* NiAg2Sn3 [P63/mmc, no. 194], (10-10) face, NSP calculation: r2SCAN+rVV10 surface energy σ 1.06 J m⁻²